DFT results

compound, space group, case, theory, result
rhombohedral B1 Ga1 P2, R3m, "biaxial ε_∥ = -2%, (0001) plane", PBE, lattice parameter a 3.474 angstrom; unit-cell parameter c 17.85 angstrom; calculated density 3.803 g/cc; mean nearest-neighbour distance 2.069 angstrom; shortest Ga–X distance (X in the first shell) 2.249 angstrom; maximum distance from Ga to its first-shell neighbors 2.356 angstrom
Cd2Hg2ZnSe5, Imm2, -, Stillinger-Weber (force field), wavenumber of the lowest-lying optical phonon at the Brillouin zone centre (negative if imaginary) 40.04 1/cm